Calculations on a neutral Ge vacancy defect (site 6 of 6) in Ge6SSe4Te (P1, no. 1) (24-site supercell) with DFT (PBEsol) yield a mean outward shift of the defect site's first shell of neighbours of 0.071 Å and a largest shift of a host atom of 0.373 Å. With DFT (PBEsol), we obtain for a neutral Si vacancy defect (site 2 of 13) in GeSi13 (R3m, no. 160) (42-site supercell) a mean outward shift of the defect site's first shell of neighbours of -0.483 Å and a largest shift of a host atom of 1.127 Å. Calculations on a neutral Rh vacancy in Y5Rh2Au (Fmmm) (32-atom cell) with r2SCAN meta-GGA yield a mean outward shift of the defect site's first shell of neighbours of 0.029 Å and a largest shift of a host atom of 0.096 Å. With r2SCAN meta-GGA, we obtain for a neutral F vacancy defect in PdK2F6 (P-3m1, no. 164) (27-site supercell) a mean outward shift of the defect site's first shell of neighbours of -0.058 Å and a largest shift of a host atom of 0.298 Å. Calculations on a neutral As vacancy defect in Al2BP2As (P3m1, no. 156) (54-site supercell) with r2SCAN meta-GGA yield a mean outward shift of the defect site's first shell of neighbours of 0.199 Å and a largest shift of a host atom of 0.413 Å. Calculations on a neutral Pt-on-Ag antisite (8-fold site) in PtAg3F7 (Cm, no. 8) (33-site supercell) with DFT (PBEsol) yield a mean outward shift of the defect site's first shell of neighbours of 0.008 Å and a largest shift of a host atom of 0.924 Å. With r2SCAN meta-GGA, we obtain for a neutral Ru vacancy defect (next to 3 Mo, 8 Ru and 1 W) in Ru12Mo3W (P-6m2, no. 187) (48-site supercell) a mean outward shift of the defect site's first shell of neighbours of -0.018 Å and a largest shift of a host atom of 0.047 Å. With rVV10, we obtain for a neutral vanadium-on-Pt antisite in Pt2Sn2VSe10 (P-3m1, no. 164) (45-site supercell) a mean outward shift of the defect site's first shell of neighbours of -0.001 Å and a largest shift of a host atom of 0.199 Å. Calculations on a neutral C vacancy in RbCrC2O6 (R-3) (40-atom cell) with r2SCAN meta-GGA yield a mean outward shift of the defect site's first shell of neighbours of 0.298 Å and a largest shift of a host atom of 0.355 Å. Calculations on a neutral Ba vacancy in Ba2Zn3In2 (C2/m) (28-atom cell) with DFT (PBEsol) yield a mean outward shift of the defect site's first shell of neighbours of 0.006 Å and a largest shift of a host atom of 0.307 Å. Calculations on a neutral Sb vacancy defect (site 2 of 3) in Ga3InAsSb3 (Pmm2, no. 25) (32-site supercell) with r2SCAN meta-GGA yield a mean outward shift of the defect site's first shell of neighbours of -0.224 Å and a largest shift of a host atom of 0.656 Å. With r2SCAN meta-GGA, we obtain for a neutral N vacancy (3-fold site) in LaZn3N3 (P63/mmc) (42-atom cell) a mean outward shift of the defect site's first shell of neighbours of 0.244 Å and a largest shift of a host atom of 0.407 Å. Calculations on a neutral Ag-on-Te antisite (4-fold site) in AgV4Te8 (I-4m2, no. 119) (26-site supercell) with r2SCAN meta-GGA yield a mean outward shift of the defect site's first shell of neighbours of 0.035 Å and a largest shift of a host atom of 0.181 Å. With HSE06 hybrid DFT, we obtain for a neutral C vacancy defect (site 4 of 6) in TiSi2C3 (Cm, no. 8) (48-site supercell) a mean outward shift of the defect site's first shell of neighbours of -0.053 Å and a largest shift of a host atom of 0.417 Å. Calculations on a neutral Se vacancy defect (site 2 of 3) in HgCd4S2Se3 (P1, no. 1) (30-site supercell) with HSE06 hybrid DFT yield a mean outward shift of the defect site's first shell of neighbours of -0.152 Å and a largest shift of a host atom of 1.379 Å. Calculations on a neutral O vacancy defect (site 2 of 2) in Zn3MgO4 (Cmcm, no. 63) (32-site supercell) with r2SCAN meta-GGA yield a mean outward shift of the defect site's first shell of neighbours of -0.140 Å and a largest shift of a host atom of 0.300 Å. With r2SCAN meta-GGA, we obtain for a neutral C-on-Si antisite (site 6 of 10) in GeSi13C2 (Cm, no. 8) (32-site supercell) a mean outward shift of the defect site's first shell of neighbours of -0.271 Å and a largest shift of a host atom of 0.309 Å. With r²SCAN+rVV10, we obtain for a neutral W-on-Se antisite (site 1 of 2) in W4NbS8Se2 (Cm, no. 8) (30-site supercell) a mean outward shift of the defect site's first shell of neighbours of -0.050 Å and a largest shift of a host atom of 0.084 Å. Calculations on a neutral Cu vacancy defect in CuK2RbCs2Sb2 (R-3m, no. 166) (32-site supercell) with r2SCAN meta-GGA yield a mean outward shift of the defect site's first shell of neighbours of 0.002 Å and a largest shift of a host atom of 0.055 Å. Calculations on a neutral Li-on-Na antisite in NaLi2AcP2 (P-3m1) (54-atom cell) with r2SCAN meta-GGA yield a mean outward shift of the defect site's first shell of neighbours of -0.043 Å and a largest shift of a host atom of 0.055 Å. With r2SCAN meta-GGA, we obtain for a neutral Pt vacancy defect (next to 4 Cu and 4 Pt) in Cu5Pt5Ba2 (Pmmm, no. 47) (24-site supercell) a mean outward shift of the defect site's first shell of neighbours of 0.001 Å and a largest shift of a host atom of 0.059 Å. With r²SCAN+rVV10, we obtain for a neutral Te vacancy defect (site 4 of 9) in InSb5Te9 (P3m1, no. 156) (45-site supercell) a mean outward shift of the defect site's first shell of neighbours of -0.140 Å and a largest shift of a host atom of 0.170 Å. With DFT (PBEsol), we obtain for a neutral Ge vacancy defect (site 1 of 3) in Sn2Ge3 (C2/m, no. 12) (30-site supercell) a mean outward shift of the defect site's first shell of neighbours of -0.575 Å and a largest shift of a host atom of 2.094 Å. With r2SCAN meta-GGA, we obtain for a neutral Y vacancy defect (site 2 of 2) in Y6As5S (C2/m, no. 12) (36-site supercell) a mean outward shift of the defect site's first shell of neighbours of 0.052 Å and a largest shift of a host atom of 0.145 Å. Calculations on a neutral Sn vacancy defect (site 1 of 2) in ZnSn2Mg3O6 (Pm, no. 6) (24-site supercell) with r²SCAN+D3(BJ) yield a mean outward shift of the defect site's first shell of neighbours of 0.116 Å and a largest shift of a host atom of 0.507 Å. Calculations on a neutral In-on-Ag antisite (site 2 of 2) in InAg2Sr5 (Fmmm, no. 69) (32-site supercell) with r2SCAN meta-GGA (remark: doubtful: a label or description may not fit the structure that was computed) yield a mean outward shift of the defect site's first shell of neighbours of 0.029 Å and a largest shift of a host atom of 0.060 Å. With r2SCAN meta-GGA, we obtain for a neutral Ga vacancy in VNiGa (P63/mmc) (36-atom cell) a mean outward shift of the defect site's first shell of neighbours of -0.219 Å and a largest shift of a host atom of 1.236 Å. Calculations on a neutral Al vacancy defect (site 3 of 4) in Al5GaSc2N8 (Cm, no. 8) (32-site supercell) with r2SCAN meta-GGA yield a mean outward shift of the defect site's first shell of neighbours of 0.243 Å and a largest shift of a host atom of 0.251 Å. With DFT (PBEsol), we obtain for a neutral As vacancy defect in In3AsSb2 (P1, no. 1) (36-site supercell) (remark: doubtful: a label or description may not fit the structure that was computed) a mean outward shift of the defect site's first shell of neighbours of -0.307 Å. With DFT (PBEsol), we obtain for a neutral S-on-Se antisite (site 4 of 4) in SnGe2SSe2 (P1) (36-atom cell) a mean outward shift of the defect site's first shell of neighbours of -0.042 Å and a largest shift of a host atom of 0.114 Å. With r2SCAN meta-GGA, we obtain for a neutral Ge-on-Te antisite (site 2 of 3) in SnGeSeTe (P3m1, no. 156) (48-site supercell) a mean outward shift of the defect site's first shell of neighbours of -0.329 Å and a largest shift of a host atom of 0.347 Å. Calculations on a neutral Hf vacancy defect in V3Nb2HfN6 (P3m1, no. 156) (48-site supercell) with r2SCAN meta-GGA yield a mean outward shift of the defect site's first shell of neighbours of 0.020 Å and a largest shift of a host atom of 0.069 Å.